Computed values

hexagonal MgMoN2 (0001) on an orthorhombic Ca2GeO4 (010) substrate
functional: r²SCAN+rVV10
work of separation W_sep: 1.93 J m⁻²
closest atomic contact across the interface: 1.97 angstrom
interfacial dipole energy: 2.13 eV

hexagonal BN (0001) on an orthorhombic YCuS2 (100) substrate
functional: r²SCAN+rVV10
work of separation W_sep: 0.25 J m⁻²
closest atomic contact across the interface: 3.40 angstrom
interfacial dipole energy: -0.14 eV